Task: estimate the r2SCAN result for Cl1 Cu1 Te1 (Cmcm).
Answer: energy of formation -0.36 eV/atom

Task: estimate the PBEsol result for CsPbClF2 (Amm2).
Answer: energy of formation -2.18 eV/atom

Task: estimate the r2SCAN result for PtCuAl4 (P4/mmm).
Answer: energy of formation -0.59 eV/atom

Task: estimate the r²SCAN+rVV10 result for Rb2HfSe3 (R-3).
Answer: energy of formation -1.53 eV/atom

Q: What does r²SCAN+rVV10 give for As1 I1 K3 (P-6m2) (spin-restricted)?
A: The energy of formation is -0.80 eV/atom.

Q: What does r²SCAN+rVV10 give for PdPtSBr2 (Cm)?
A: The energy of formation is -0.42 eV/atom.

Task: estimate the r²SCAN+rVV10 result for ScNb2Al (Fm-3m).
Answer: energy of formation 0.10 eV/atom

Task: estimate the PBE result for Mg1 Mo1 Pt1 (F-43m).
Answer: energy of formation 0.01 eV/atom

Task: estimate the r²SCAN+rVV10 result for NiAsP7 (C2/m).
Answer: energy of formation -0.11 eV/atom

Task: estimate the r²SCAN+rVV10 result for Ag1 Bi1 Li1 Na1 (Pbam).
Answer: energy of formation -0.19 eV/atom

Task: estimate the HSE06+D3 result for LiCdAl3As4 (P63mc).
Answer: energy of formation -0.49 eV/atom

Q: What does r2SCAN give for SbOCl (Pnma)?
A: The energy of formation is -1.26 eV/atom.
In experiments on SbOCl (P21/c), the formation enthalpy is -374 kJ/mol (single crystal, 298 K).

Q: What does PBEsol give for Be2 Si2 Sr1 (I4/mmm)?
A: The energy of formation is -0.24 eV/atom.

Task: estimate the r2SCAN result for Ga2 La1 N3 Sr2 (I4/mmm).
Answer: energy of formation -0.90 eV/atom

Task: estimate the r2SCAN result for Na3 O4 V1 (P-421c).
Answer: energy of formation -2.33 eV/atom
In the lab, Na3 O4 V1 (phase not stated) shows a formation enthalpy of -420 kcal/mol (298 K).

Task: estimate the PBEsol result for BiSbS3 (P21/m).
Answer: energy of formation -0.32 eV/atom